DFT results

isolated Ir adatom on Ti(0001) under 3% biaxial compressive strain | PBEsol (remark: not checked against measurements; a lower site may have been missed; probably depends on the cell's size; the program warned about an electronic state; the clean slab's structure differs between functionals) | lowest hopping diffusion barrier: 0.338 eV
one adsorbed Fe atom on an Pt(100) substrate | PBEsol (remark: the same calculation in r2SCAN+rVV10 missed its lab check on barriers) | lowest hopping diffusion barrier: 1.236 eV | energy barrier for the exchange mechanism with a surface atom: 0.707 eV
single W adatom on the Cu_0.75Zn_0.25 top layer of Cu(100) | PBEsol (remark: not checked against measurements; the adatom is metastable, as it's lower once it enters or rearranges the surface; functionals disagree on its spin; the added element's arrangement is assumed) | lowest hopping diffusion barrier: 0.954 eV | energy barrier for the exchange mechanism with a surface atom: 0.404 eV
a single O adatom on bare GaN(10-10) | rev-vdW-DF2 (remark: the same calculation in r2SCAN+rVV10 missed its lab check on barriers; the program warned about an electronic state) | lowest hopping diffusion barrier: 1.388 eV
single germanium atom on the clean, distorted (100) face of cubic TaN | rev-vdW-DF2 (remark: the same calculation in r2SCAN+rVV10 missed its lab check on barriers; a soft, vacancy-free slab, unlike the real crystal) | lowest hopping diffusion barrier: 0.839 eV
single Ge adatom on bare CoSi2(111), ending in a Si-Co-Si trilayer | RPBE (remark: the same calculation in r2SCAN+rVV10 missed its lab check on barriers) | lowest hopping diffusion barrier: 0.662 eV
a single Co adatom on Al(111) with Ta in a quarter of its top layer | PBEsol (remark: not checked against measurements; a lower route may have been missed; a lower site may have been missed; the adatom is metastable, as it's lower once it enters or rearranges the surface; functionals disagree on its spin; the added element's arrangement is assumed) | lowest hopping diffusion barrier: 0.833 eV | energy barrier for the exchange mechanism with a surface atom: 0.736 eV
a single Ge adatom on bare ZrN(100) | RPBE (remark: the same calculation in r2SCAN+rVV10 missed its lab check on barriers; the program warned about an electronic state) | lowest hopping diffusion barrier: 1.403 eV
isolated Sn adatom on H-covered Ru(0001) (1 ML H, fcc sites) | r2SCAN+rVV10 (remark: this method missed its lab check on barriers) | lowest hopping diffusion barrier: 0.670 eV
individual Ru adatom on a bare (-111)-oriented monoclinic HfO2 substrate | rev-vdW-DF2 (remark: the same calculation in r2SCAN+rVV10 missed its lab check on barriers; the search for paths was incomplete; the adatom is metastable, as it's lower once it enters or rearranges the surface; it may sink or react before it hops; a saddle lies slightly off the traced path) | lowest hopping diffusion barrier: 1.117 eV | hopping barrier in the direction with the second-lowest diffusion barrier: 1.206 eV
isolated Cl adatom on clean wurtzite ZnO(10-10) | rev-vdW-DF2 (remark: the same calculation in r2SCAN+rVV10 missed its lab check on barriers) | lowest hopping diffusion barrier: 0.269 eV | hopping barrier in the direction with the second-lowest diffusion barrier: 1.102 eV
lone Ag atom adsorbed on Mo(110) with both in-plane lattice constants expanded by 3% | RPBE (remark: not checked against measurements) | lowest hopping diffusion barrier: 0.141 eV
one adsorbed Pd atom on an Ta(100) substrate | RPBE (remark: the same calculation in r2SCAN+rVV10 missed its lab check on barriers) | lowest hopping diffusion barrier: 0.995 eV
a single Ta adatom on bare MgO(100) | HSE06//r2SCAN+rVV10 (remark: the same calculation in r2SCAN+rVV10 missed its lab check on barriers; functionals disagree on its spin) | lowest hopping diffusion barrier: 0.672 eV
one adsorbed Os atom on an Rh(111) substrate | RPBE (remark: the same calculation in r2SCAN+rVV10 missed its lab check on barriers; functionals disagree on its spin) | lowest hopping diffusion barrier: 0.294 eV
single lead adatom on the chlorine-terminated (111) surface of silicon (one chlorine atom per top-layer atom) | rev-vdW-DF2 (remark: the same calculation in r2SCAN+rVV10 missed its lab check on barriers) | lowest hopping diffusion barrier: 0.335 eV
isolated Ru atom adsorbed on 1L-WSe2 at +3% biaxial strain | r2SCAN+rVV10 in VASP (remark: this method missed its lab check on barriers) | lowest hopping diffusion barrier: 1.042 eV
one adsorbed F atom on an Zr(0001) substrate | RPBE (remark: the same calculation in r2SCAN+rVV10 missed its lab check on barriers; the program warned about an electronic state; the slab's magnetism may be an artefact) | lowest hopping diffusion barrier: 0.271 eV
a single Ir adatom on Ag(111) under 1.5% of biaxial tension | RPBE (remark: not checked against measurements; functionals disagree on its spin) | lowest hopping diffusion barrier: 0.064 eV | energy barrier for the exchange mechanism with a surface atom: 0.580 eV
isolated Au adatom on Ni(111) under 1.5% biaxial compressive strain | RPBE (remark: not checked against measurements) | lowest hopping diffusion barrier: 0.069 eV
a single Ag adatom on graphene under 1.5% of biaxial tension | PBEsol (remark: the same calculation in r2SCAN+rVV10 missed its lab check on barriers) | lowest hopping diffusion barrier: 0.010 eV